| compound | symmetry | case | functional | remark | result | experiment |
|---|---|---|---|---|---|---|
| SrWO4 | C2/c | Ta substituting for Sr, 1 in 4 | TASK | - | calculated widest gap near the Fermi level 3.012 eV; calculated gap between filled and empty levels 0.000 eV | - |
| KAgCl3 | C2/c | - | PBE0-1/3 | - | calculated widest gap near the Fermi level 3.718 eV; calculated gap between filled and empty levels 1.000 eV | - |
| Cs$_{2}$Hg$_{3}$Se$_{4}$ | C2/m | neutral cesium self-interstitial (Cs$_\text{i}$), 36-atom cell | B1WC | - | calculated widest gap near the Fermi level 0.939 eV; net spin moment of the cell 1 μB; largest spin moment on one atom 0.115 μB | undoped Cs2Hg3Se4 (Ibam): band gap = 2.6 eV |
| BiF$_{5}$Ni | C2/c | iron dopant on a nickel site (FeNi), 1 in 4 | PBEsol+U | not the ground state | calculated widest gap near the Fermi level 1.659 eV; calculated gap between filled and empty levels 1.128 eV | - |
| Ge2Si3 | I41 | B substituting for Si (next to 1 Ge and 3 Si), 1 in 24 | LDA | - | calculated widest gap near the Fermi level 0.454 eV; calculated gap between filled and empty levels 0.000 eV | - |
| Ca$_{2}$Cl$_{2}$S | R-3m | oxygen dopant on a sulfur site (OS), 1 in 7 | GW (G₀W₀@r2SCAN) | - | calculated widest gap near the Fermi level 6.298 eV; calculated gap between filled and empty levels 6.298 eV | - |
| Mg2Zn4S3Se3 | Cm | - | HSE | - | calculated widest gap near the Fermi level 2.984 eV; calculated gap between filled and empty levels 2.984 eV | - |
| MgV3O4F4 | Pm | - | HSE | - | calculated widest gap near the Fermi level 0.955 eV; calculated gap between filled and empty levels 0.955 eV; largest spin moment on one atom 1.840 μB | - |
| S$_{2}$SeTeZn$_{4}$ | P3m1 | iodine dopant on a tellurium site (ITe) (site 1 of 2), 1 in 8 | r²SCAN | - | calculated widest gap near the Fermi level 0.714 eV; calculated gap between filled and empty levels 0.000 eV | - |
| VOF$_{2}$ (vanadium oxydifluoride) | Cc | aluminum dopant on a vanadium site (Al$_\text{V}$), 1 in 8 | HSE | doubtful | calculated widest gap near the Fermi level 2.348 eV | - |
| AgAs$_{2}$Rb$_{5}$ | R-3m | tin dopant on an arsenic site (SnAs), 1 in 8 | HSE | doubtful | calculated widest gap near the Fermi level 0.508 eV; calculated gap between filled and empty levels 0.508 eV | - |
| chalcopyrite silver aluminum selenide | I-42d | indium dopant on an aluminum site (InAl), 1 in 10 | BEEF-vdW | - | calculated widest gap near the Fermi level 1.221 eV; calculated gap between filled and empty levels 1.221 eV | undoped AgAlSe2 (chalcopyrite, I-42d): band gap = 2.55 eV |